Simulation summary

Task: estimate the r²SCAN result for the Σ43 (335)[1-10] symmetric tilt grain boundary in bcc Mo.
Answer: closest Mo-Mo approach 2.44 Å